First-principles data

| Formula | Space group | System | Functional | Remark | Result |
|---|---|---|---|---|---|
| Mg₂Zn₃CdS₂Se₄ | P1, #1 | -3% biaxial strain in the (100) plane | DFT-r2SCAN | - | energy difference ΔE with respect to the unstrained lattice 15.36 meV per atom; avg. in-plane stress (+ = tension) -3.565 GPa |
| magnesium metasilicate post-perovskite | - | -2% uniaxial strain along [010] | DFT-r2SCAN | - | energy difference ΔE with respect to the unstrained lattice 4.549 meV per atom; σ_uniaxial (tensile > 0) -8.513 GPa |
| Rb4KH5 | R-3m | -2% biaxial strain in the (0001) plane | DFT-PBEsol | - | energy difference ΔE with respect to the unstrained lattice 1.709 meV per atom; avg. in-plane stress (+ = tension) -0.557 GPa |
| HgZn₅S₄Te₂ | R3, #146 | +4.5% shear strain between [11-20] and [0001] | DFT-PBEsol | - | energy difference ΔE with respect to the unstrained lattice 3.089 meV per atom; stress in shear 0.957 GPa |
| PbBrI | R-3m, #166 | +2% biaxial strain in the (0001) plane, other dimensions held | rVV10 | - | energy difference ΔE with respect to the unstrained lattice 3.954 meV per atom; avg. in-plane stress (+ = tension) 0.775 GPa |
| wurtzite ZnTe | P63mc | +1.12% shear strain between [0001] and [1-100] | Stillinger-Weber (force field) | - | energy difference ΔE with respect to the unstrained lattice 0.205 meV per atom; stress in shear 0.208 GPa |
| BaGaAlSe₄ | P4/nbm, #125 | -1.5% biaxial strain in the (001) plane | rev-vdW-DF2 | - | energy difference ΔE with respect to the unstrained lattice 2.511 meV per atom; avg. in-plane stress (+ = tension) -0.931 GPa |
| MgInGaO₄ | R3m, #160 | -1% biaxial strain in the (0001) plane | SevenNet-l3i5 (machine-learned potential) | - | energy difference ΔE with respect to the unstrained lattice 1.823 meV per atom; avg. in-plane stress (+ = tension) -2.457 GPa |
| zinc-blende AlP | F-43m | +1% biaxial strain in the (110) plane, other dimensions held | WC | - | energy difference ΔE with respect to the unstrained lattice 2.653 meV per atom; avg. in-plane stress (+ = tension) 2.029 GPa |
| ordered Cd₀.₂₅Hg₀.₂₅Zn₀.₅Se | P-42m, #111 | +4.5% shear strain between [110] and [001] | MS-B86bl | - | energy difference ΔE with respect to the unstrained lattice 4.107 meV per atom; stress in shear 1.277 GPa |
| AgSn₂ | Fm-3m, #225 | +0.8% biaxial strain in the (111) plane | HSEsol | - | energy difference ΔE with respect to the unstrained lattice 0.010 meV per atom; avg. in-plane stress (+ = tension) 0.110 GPa |
| GeSi3 | R-3 | +1% biaxial strain in the (0001) plane, other dimensions held | Tersoff (force field) | - | energy difference ΔE with respect to the unstrained lattice 2.359 meV per atom; avg. in-plane stress (+ = tension) 1.947 GPa |
| BeMgCd₂Te₄ | P-42m, #111 | +0.8% biaxial strain in the (001) plane | PET-OMAD-S (machine-learned potential) | - | energy difference ΔE with respect to the unstrained lattice 0.558 meV per atom; avg. in-plane stress (+ = tension) 0.351 GPa |
| CaReF₆ | R-3, #148 | +2% biaxial strain in the (11-20) plane, other dimensions held | PET-OMat-S (machine-learned potential) | - | energy difference ΔE with respect to the unstrained lattice 1.169 meV per atom; avg. in-plane stress (+ = tension) 0.555 GPa |
| InGaSTe | Pm | +1% biaxial strain in the (001) plane | DFT-PBEsol | - | energy difference ΔE with respect to the unstrained lattice 0.707 meV per atom; avg. in-plane stress (+ = tension) 0.431 GPa |
| AlSb | F-43m | +0.75% biaxial strain in the (110) plane | DFT-PBEsol | - | energy difference ΔE with respect to the unstrained lattice 1.070 meV per atom; avg. in-plane stress (+ = tension) 0.803 GPa |
| Cd2HgSeTe2 | Cm | +3.38% shear strain between [001] and [010] | DFT-PBEsol | - | energy difference ΔE with respect to the unstrained lattice 2.243 meV per atom; stress in shear 0.680 GPa |
| TiCo₂Pt | P4/mmm, #123 | -1.5% biaxial strain in the (001) plane | EAM (force field) | doubtful: it relaxed to a cell whose proportions differ from the given one's by over 8% | energy difference ΔE with respect to the unstrained lattice 2.745 meV per atom; avg. in-plane stress (+ = tension) -2.265 GPa |
| ordered Cd₀.₃₇₅Hg₀.₂₅Zn₀.₃₇₅S | P3m1, #156 | -2% biaxial strain in the (0001) plane | Stillinger-Weber (force field) | - | energy difference ΔE with respect to the unstrained lattice 8.400 meV per atom; avg. in-plane stress (+ = tension) -2.965 GPa |
| Ag2ZnSnS4 | Pc | +1.5% biaxial strain in the (001) plane, other dimensions held | DFT-r2SCAN | - | energy difference ΔE with respect to the unstrained lattice 4.253 meV per atom; avg. in-plane stress (+ = tension) 1.909 GPa |
| gamma-magnesium orthogermanate | - | +1% biaxial strain in the (001) plane | PET-OMat-S (machine-learned potential) | - | energy difference ΔE with respect to the unstrained lattice 1.756 meV per atom; avg. in-plane stress (+ = tension) 2.641 GPa |
| YSc₂InN₄ | Pmm2, #25 | +1% biaxial strain in the (010) plane | DFT-PBEsol | - | energy difference ΔE with respect to the unstrained lattice 2.637 meV per atom; avg. in-plane stress (+ = tension) 3.526 GPa |
| 10H-zinc sulphide | - | -0.75% biaxial strain in the (11-20) plane | Stillinger-Weber (force field) | - | energy difference ΔE with respect to the unstrained lattice 0.688 meV per atom; avg. in-plane stress (+ = tension) -0.766 GPa |
| LiScPb₂O₆ | R3, #146 | +1.6% uniaxial strain along [11-20] | r2SCAN+rVV10 | - | energy difference ΔE with respect to the unstrained lattice 1.502 meV per atom; σ_uniaxial (tensile > 0) 2.443 GPa |